Computed values

Compound & Theory & Remark & Hole barrier [eV] \\
\hline
Hf3Nb in contact with amorphous SiO2 & r2SCAN with HSE06 band edges & a learned potential made the glass; doubtful & 5.49 \\